DFT-r2SCAN run on orthorhombic TcO2F (Imma) finished: mean Bader basin volume (Tc) = 9.8 Å³, mean Bader basin volume (O) = 14.2 Å³, mean Bader basin volume (F) = 14.1 Å³
r2SCAN+rVV10 run on monoclinic Cs4HClF2 (P2/m) finished: formation energy = -2.08 eV per atom
DFT-r2SCAN run on PtAu5 (Cmmm) finished: plasma frequency = 7.43 eV, rms Fermi velocity = 10.3 ×10⁵ m/s, resistivity times mean free path = 9.81 ×10⁻¹⁶ Ω m², lowest plasma frequency = 7.28 eV, highest plasma frequency = 7.71 eV, resistivity times mean free path along best axis = 8.23 ×10⁻¹⁶ Ω m²
DFT-r2SCAN run on tetragonal Mg2Pd5Ag (I4/mmm) finished: absorption of a small sphere in water (400 to 700 nm) = 19 μm²/μm³, absorption of a small sphere in water (700 to 1350 nm) = 6.7 μm²/μm³
r2SCAN+rVV10 run on monoclinic Ba4TeI4 (C2/m) finished: colour CIELAB (L*) = 23, colour CIELAB (a*) = 0.00, colour CIELAB (b*) = -15, colour CIELAB (C*) = 15
r2SCAN+U run on trigonal Ba3NiRuSbO9 (P-3m1) finished: nearest neighbours (Ru–O) = 1.89 Å, nearest neighbours (Sb–O) = 1.94 Å, nearest neighbours (Ni–O) = 2.08 Å, nearest neighbours (Ba–O) = 2.88 Å
r2SCAN+rVV10 shifted to the HSE06 gap run on monoclinic C16H12N2O5Pb (C2/c) finished: refractive index at 589 nm (at 7° from a) = 1.62, refractive index at 589 nm (along b) = 1.89, refractive index at 589 nm (nearly perpendicular to the ab plane) = 2.08
DFT-r2SCAN run on Cr3IrN (Pm-3m) finished: quadrupole coupling size (N) = 0.586 MHz, highest NQR line (N) = 0.439 MHz